According to r2SCAN+rVV10, the (100) surface of CoTeO3 (Pnma) (12.0 Å film) (remark: not the ground state; doubtful: it includes the strain energy of another functional's geometry) has a surface energy γ of 0.8 J m⁻².

At the optB86b-vdW level, WMoSi₂ (110) (#99) (8.9 Å thin film) (remark: doubtful: it includes the strain energy of another functional's geometry) shows a surface energy γ of 2.5 J m⁻².

At the hybrid DFT (HSE06) level, the (101) surface of Ag2HgI4 (I-42m) (22.6 Å film) shows a surface energy γ of 0.1 J m⁻².

At the rMS-RPBEl level, Ta₁₂Cr (101̄1) (#166) (13.8 Å thin film) (remark: doubtful: it includes the strain energy of another functional's geometry) shows a surface energy γ of 2.5 J m⁻².

According to SOGGA, SrTiF₆ (112̄0) (#166) (14.3 Å thin film) (remark: doubtful: it includes the strain energy of another functional's geometry) has a surface energy γ of 0.1 J m⁻².

At the EAM (force field) level, NiAl₅ (110) (#123) (9.9 Å thin film) shows a surface energy γ of 1.2 J m⁻².

According to PET-MAD-S 1.6 (machine-learned potential), the (010) surface of PbHfO3 (P21/m) (10.3 Å film) has a surface energy γ of 0.9 J m⁻².

According to DFT-PBEsol, GaAlAsSb (100) (#25) (10.5 Å thin film) has a surface energy γ of 0.7 J m⁻².

At the rev-vdW-DF2 level, the (11-20) surface of TaCu2 (P6/mmm) (8.4 Å film) (remark: doubtful: it includes the strain energy of another functional's geometry) shows a surface energy γ of 2.4 J m⁻².

At the DFT-PBEsol level, NaCa₃Bi₂H (100) (#71) (6.9 Å thin film) shows a surface energy γ of 0.9 J m⁻².

At the DFT-PBEsol level, Pt₂Cu (010) (#63) (11.5 Å thin film) shows a surface energy γ of 2.4 J m⁻².

According to MACE-MPA-0 (machine-learned potential), YAgAl₄Ge₂ (112̄0) (#166) (6.3 Å thin film) has a surface energy γ of 0.9 J m⁻².

At the DFT-PBEsol level, CaInO₂Cl (100) (#12) (21.6 Å thin film) shows a surface energy γ of 0.8 J m⁻².

At the hybrid DFT (HSE06) level, the (10-10) surface of Ca2Cu3Ga (P63/mmc) (4.6 Å film) (remark: doubtful: it includes the strain energy of another functional's geometry) shows a surface energy γ of 0.7 J m⁻².

At the DFT-PBEsol level, Na₄InBr₅ (110) (#87) (13.5 Å thin film) shows a surface energy γ of 0.2 J m⁻².

According to PET-OMAD-S (machine-learned potential), CaZnPH (112̄0) (#166) (4.0 Å thin film) has a surface energy γ of 0.8 J m⁻².